Simulation summary

With r2SCAN+rVV10, we obtain for a free-standing (-101) film of 8 cation layers cut from monoclinic (P21/c) Hf0.5Zr0.5O2 (Hf and Zr in alternate planes, with 3 × (O replaced by NH) on each face per 35 Å² cell) (remark: not checked against measurements) a mean cation–anion bond length in cation layer 1 (numbered from the surface, average of the two faces) of 2.134 Å, a mean cation–anion bond length in cation layer 2 (numbered from the surface, average of the two faces) of 2.154 Å, a mean cation–anion bond length in cation layer 3 (numbered from the surface, average of the two faces) of 2.151 Å and a mean cation–anion bond length in cation layer 4 (numbered from the surface, average of the two faces) of 2.135 Å.
With r2SCAN+rVV10, we obtain for a Pbcn TiO2 (110) slab model (α-PbO2 prototype, 6 cation layers, no substrate) (indices based on a 4.5 × 5.5 × 4.9 Å unit cell, bare surfaces) (remark: not checked against measurements) a mean cation–anion bond length in cation layer 1 (numbered from the surface, average of the two faces) of 1.909 Å, a mean cation–anion bond length in cation layer 2 (numbered from the surface, average of the two faces) of 1.940 Å and a mean cation–anion bond length in cation layer 3 (numbered from the surface, average of the two faces) of 1.942 Å.
With r2SCAN+rVV10, we obtain for a free-standing (101) slab of tetragonal (P42/nmc) ZrO2 with 2 cation layers (indices based on a 3.6 × 3.6 × 5.2 Å unit cell, bare surfaces) (remark: not checked against measurements) a mean cation–anion bond length in cation layer 1 (numbered from the surface, average of the two faces) of 2.168 Å.
Calculations on a substrate-free HfO2 film with a thickness of 8 cation layers, cut parallel to the (101) plane of the polar Pca21 crystal (polar axis [001], (1×2) surface cell of 73 Å² with 1 × (OH⁻ adsorbed on the P+ surface, H⁺ on the P− surface)) with r2SCAN+rVV10 (remark: not checked against measurements) yield an avg. bond length (cation layer no. 1 from the +P surface) of 2.064 Å, an avg. bond length (cation layer no. 2 from the +P surface) of 2.122 Å, an avg. bond length (cation layer no. 3 from the +P surface) of 2.128 Å, an avg. bond length (cation layer no. 4 from the +P surface) of 2.127 Å, an avg. bond length (cation layer no. 5 from the +P surface) of 2.128 Å and an avg. bond length (cation layer no. 6 from the +P surface) of 2.130 Å.
Calculations on a freestanding Ga2O3 membrane with (100) faces and 6 cation layers, taken from the β polymorph (C2/m) (orientation referred to a 12.2 Å × 3.0 Å × 5.8 Å cell, 2×1 periodic cell, after adsorption of 4 HF per 35 Å² on each face) with r2SCAN+rVV10 (remark: not checked against measurements) yield a mean cation–anion bond length in cation layer 1 (numbered from the surface, average of the two faces) of 1.903 Å, a mean cation–anion bond length in cation layer 2 (numbered from the surface, average of the two faces) of 1.930 Å and a mean cation–anion bond length in cation layer 3 (numbered from the surface, average of the two faces) of 1.929 Å.
With r2SCAN+rVV10, we obtain for an unsupported (101) slab of rutile SnO2 (space group P42/mnm) containing 7 cation layers (clean slab) (remark: not checked against measurements) a mean cation–anion bond length in cation layer 1 (numbered from the surface, average of the two faces) of 2.042 Å, a mean cation–anion bond length in cation layer 2 (numbered from the surface, average of the two faces) of 2.061 Å, a mean cation–anion bond length in cation layer 3 (numbered from the surface, average of the two faces) of 2.062 Å and a mean cation–anion bond length in cation layer 4 (numbered from the surface, average of the two faces) of 2.061 Å.
With r2SCAN+rVV10, we obtain for a (001) slab in vacuum with 6 cation layers cleaved from bulk θ-Al2O3 (space group C2/m) (orientation referred to a 11.8 Å × 2.9 Å × 5.6 Å cell, 2×1 periodic cell, after adsorption of 5 H2O per 34 Å² on each face) (remark: not checked against measurements) a mean cation–anion bond length in cation layer 1 (numbered from the surface, average of the two faces) of 1.844 Å, a mean cation–anion bond length in cation layer 2 (numbered from the surface, average of the two faces) of 1.851 Å and a mean cation–anion bond length in cation layer 3 (numbered from the surface, average of the two faces) of 1.850 Å.
Calculations on a free-standing fluorite (Fm-3m) CeO2(111) slab with 5 cation layers (H2O adsorbed on both faces, 1 per 51 Å² on each) with r2SCAN+rVV10 (remark: not checked against measurements) yield a mean cation–anion bond length in cation layer 1 (numbered from the surface, average of the two faces) of 2.348 Å, a mean cation–anion bond length in cation layer 2 (numbered from the surface, average of the two faces) of 2.349 Å and a mean cation–anion bond length in cation layer 3 (numbered from the surface, average of the two faces) of 2.351 Å.
Calculations on a free-standing (10-10) film of 6 cation layers cut from wurtzite (P63mc) GaN (at -2% biaxial strain, bare) with r2SCAN+rVV10 (remark: not checked against measurements) yield a mean cation–anion bond length in cation layer 1 (numbered from the surface, average of the two faces) of 1.890 Å, a mean cation–anion bond length in cation layer 2 (numbered from the surface, average of the two faces) of 1.932 Å and a mean cation–anion bond length in cation layer 3 (numbered from the surface, average of the two faces) of 1.931 Å.